Computed values

formula; symmetry; system; method; result
CdI2-type GeI2; P-3m1; (01-13) surface; r²SCAN+D4; surface energy 0.1 J/m²
WS₂–17% WSe₂ solid solution with 10^20.58 cm⁻³ Nb doping, grown at 1100 °C (anion share 0.9); -; -; HSE06 defect energies with mass action; "log10 of the hole concentration in cm⁻³ 20.58; dopant supersaturation -0.0626 eV"
ScPSe; Pnma; (100) surface; r²SCAN+rVV10; VBM depth below vacuum 6.0 eV
AlC₂NaO₆; R-3, No. 148; -; r²SCAN; volume per atom 10 Å^3/atom